Calculated properties

Compound  Symmetry  System  Method  Result
monoclinic AlB8InP6Sb4  Pm  ε_[010] = -1%, uniaxial  HSE  cell volume per atom 16.1 A^3/atom
monoclinic C6H8As2O4S  P2_1/m  -  TASK  calculated E_gap 1.73 eV